Crystal, Space group, Theory, Calculated Eg [eV]
ScIn₂BN₄, C2/m, DFT-r2SCAN, 0.7